Computed values

Q: What does PBEsol give for Cs substituting for Ba in BaFeNiP2 [Imm2] (1 in 6)?
A: The a is 3.748 angstrom, the b-axis lattice constant is 3.751 angstrom, the c-axis lattice parameter is 12.58 angstrom, the mean dopant–neighbour distance over the 22 closest atoms is 3.619 angstrom and the volumetric strain based on volume per atom is 1.223 %.

Q: What does r2SCAN give for a neutral vacant Si site (Va(Si)) in monoclinic ordered Sn0.25Ge0.25Si0.5O2 [P2/m, No. 10] (48-atom cell)?
A: The net spin magnetisation per cell is 4 Bohr magnetons and the maximum site-projected spin moment is 0.686 Bohr magnetons.

Task: estimate the MS-B86bl result for a tetragonal BaPt2As(110) slab [I-42d, No. 122] (5.5 Å film).
Answer: density of states N(E) averaged over approximately EF ± 0.2 eV 0.368 states/eV per atom

Task: estimate the PBEsol result for a neutral vacant Al site (Va(Al)) (14-fold site) in tetragonal LuFe4Al8 [I4/mmm, No. 139] (26-atom cell, from the pure elements).
Answer: formation enthalpy 2.5 eV